According to r2SCAN+rVV10, BaAgBi in P6₃/mmc has an E_f of -0.8 eV/atom. According to DFT-r2SCAN, Hf₆Ni₇Al₁₆ in Fm-3m has an E_f of -0.7 eV/atom. At the DFT-r2SCAN level, Zr36Be in C2 (no spin) shows an E_f of 0.0 eV/atom. At the DFT-r2SCAN level, YRu₂Si₂ in I4/mmm shows an E_f of -1.0 eV/atom. At the DFT-r2SCAN level, ScAuAl in P-62c shows an E_f of -0.8 eV/atom. At the r2SCAN+rVV10 level, GaAl₇Si₁₆O₄₀(O₂)₄ in P1 shows an E_f of -2.9 eV/atom. According to DFT-r2SCAN, Sr₂Mg₂Zn₁₅ in R-3m has an E_f of -0.2 eV/atom. According to r2SCAN+rVV10, KTlZrS₃ in P2₁/m has an E_f of -1.5 eV/atom. According to DFT-r2SCAN, ThCr₂Ge₂C in P4/mmm has an E_f of -0.4 eV/atom. According to DFT-r2SCAN, Ca₂VO₄Cl in Pbcm has an E_f of -3.1 eV/atom. According to r2SCAN+rVV10, Sc8CoNi2 in C2/m has an E_f of -0.2 eV/atom. At the DFT-r2SCAN level, Pd2CuAl in Fm-3m shows an E_f of -0.6 eV/atom. At the DFT-r2SCAN level, Ta8N10H in P4 (no spin) shows an E_f of -1.1 eV/atom. According to DFT-r2SCAN, Hf5BSb3 in P63/mcm has an E_f of -0.7 eV/atom. At the DFT-r2SCAN level, TaW₇ in Im-3m shows an E_f of -0.1 eV/atom. According to DFT-r2SCAN, Rb₂HgO₂ in I4/mmm has an E_f of -1.2 eV/atom. At the DFT-r2SCAN level, Cr₂B₃ in Cmcm (non-spin-polarized) shows an E_f of -0.3 eV/atom. At the r2SCAN+D4 level, SiAs₄Te₇ in P-3m1 shows an E_f of 0.1 eV/atom. At the DFT-HSE06 level, CaLaAlO₄ in I4mm shows an E_f of -3.3 eV/atom. At the DFT-r2SCAN level, Sr₂₃PbHf₄O₃₂ in Cmmm shows an E_f of -3.1 eV/atom. According to r2SCAN+rVV10, In2SbP in I-42d has an E_f of -0.3 eV/atom. At the r2SCAN+rVV10 level, BaCaBi₃ in Imm2 shows an E_f of -0.8 eV/atom. At the DFT-r2SCAN level, Y₃Fe₂Ga₃O₁₂ garnet shows an E_f of -2.7 eV/atom. According to r2SCAN+rVV10, Pd₇Se₄ in P2₁2₁2 has an E_f of -0.3 eV/atom.